Calculated properties

Ta4ReWMn2 (space group Pmm2)
functional: hybrid DFT (HSE06)
aggregate compressional wave velocity VP: 5.245 km/s
shear sound speed (polycrystalline): 2.905 km/s
Debye temperature from elastic wave velocities: 387.5 K

CsRb4Br5 (space group Immm), (100) surface, 9.8 Å film
functional: r2SCAN+D4+SOC
remark: doubtful: it includes the strain energy of another functional's geometry
E_surf: 0.24 J m-2

Pb2Sn3HgS6 (space group P1), neutral Hg-on-Pb antisite (site 2 of 2), 36-atom cell, from the pure elements
functional: PET-OMAD-S (machine-learned potential)
formation energy: 0.79 eV

β-Ti3Au, Pb incorporated on the Ti sublattice (Pb_{Ti}), 1 in 24
functional: DFT (PBEsol)
substitutional energy: 1.32 eV

BaAg2SiSe2Te2 (space group Fmm2), Cl incorporated on the Se sublattice (Cl_{Se}), 1 in 8
functional: DFT (PBEsol)
remark: doubtful
substitutional energy: -0.03 eV

MnNi3 (space group P63/mmc), (0001) surface, 4.0 Å film
functional: DFT (PBEsol)
remark: doubtful
near-Fermi-level density of states (DOS, window half-width ≈ 0.2 eV): 1.223 states/eV per atom
spin polarization around the Fermi energy: -44.63 %

Ti3Co2Cu3 (space group P-62m), (10-10) face, 16.8 Å film
functional: DFT (PBEsol)
calculated Eg: 0.00 eV

Co2PtNi2, (110) film, about 7 Å thick (on the ordered crystal's own axes)
functional: DFT (PBEsol)
near-Fermi-level density of states (DOS, window half-width ≈ 0.2 eV): 1.318 states/eV per atom
spin polarization around the Fermi energy: -64.29 %
highest spin magnetic moment among all atomic sites: 1.887 Bohr magnetons

MoGeSi (space group P4/mmm), (110) face, 6.9 Å film
functional: DFT (PBEsol)
WF: 4.31 eV

L12 Fe3Ga (space group Pm-3m), Pb incorporated on the Ga sublattice (Pb_{Ga}), 1 in 8
functional: r2SCAN+rVV10
substitutional energy: 2.25 eV

Pb5MgTeSe3S2 (space group I4mm)
functional: N12
reciprocal of the direction-averaged inverse hole effective mass: 0.163 mₑ

Cr3Al4 (space group I4/mmm), (100) surface, 6.0 Å film
functional: DFT (PBEsol)
highest spin magnetic moment among all atomic sites: 3.418 Bohr magnetons